Calculated properties

RbNa2H3 (Immm) | r²SCAN0 | computed minimum direct band gap: 5.141 eV
ordered Mg₀.₅Hg₀.₅Te (Pmn2₁) | DFT-HSE06 | computed minimum direct band gap: 1.318 eV